Within r²SCAN, AuGa₄Pt₃Sr₂ [C222] is found to have a N(E) within ~0.4 eV of E_F of 0.463 states/eV per atom. The (11-20) surface of MgBiO3 [R-3] (8.4 Å film) was studied in PBEsol, where its ionization potential equals 6.1 eV. CaRhSi(100) [P4/nmm] (8.2 Å slab) was studied in PET-OMAD-S (machine-learned potential), where its E_surf equals 1.2 J/m^2. Within HSE06, the (100) surface of Ca2CuF8 [C2/m] (4.4 Å film) is found to have a calculated E_g of 2.2 eV. Within LDA, Ag₃Al(100) [C2/m] (8.0 Å slab) is found to have a work function of 4.6 eV. The As_Se defect (site 3 of 4) in ordered Hf₀.₇₅Ti₀.₂₅SeTe [P3m1] (1 in every 12 substituted) was studied in rVV10, where its N(E) within ~0.4 eV of E_F equals 0.352 states/eV per atom. Within r²SCAN, a neutral Sn vacancy in Y6CoSn2 [P31m] (27-atom cell) is found to have a mean outward displacement of first-shell atoms from the defect site of 0.042 Å and a maximum change in position of a host atom of 0.340 Å. Within MS-B86bl, the Re_Si defect in A15 trimolybdenum silicide (1 in every 8 substituted) is found to have a N(E) within ~0.4 eV of E_F of 0.587 states/eV per atom.